The initial uptake of bis(ethylcyclopentadienyl)ruthenium after the inhibitor hexafluoroacetylacetone (enol) (100 Pa; a full layer wherever it stays) on bare Cu(111) against SiOCH (modelled by methylated amorphous SiO2 with 2.8 Si-CH3 and 1.4 OH per nm²) (at 10 Pa precursor) was studied in transition-state theory on r²SCAN+rVV10 (no better than guessing on published processes) (remark: this method missed its lab check on sticking probabilities; first steps on ideal surfaces, not a film's selectivity; one patch of a glass that a learned potential made; the limits are for a further step that takes 1 s or no time; the slab may have a lower form; this approach missed its lab check on selectivity; uptake on Cu(111) may be too high; uptake on SiOCH may be too high), where its lower bound on the uptake rate on Cu(111) relative to that on SiOCH at 150 °C, as log10 equals 6.0 and its upper limit of log10(R_Cu(111)/R_SiOCH) for uptake at 150 °C equals 9.9.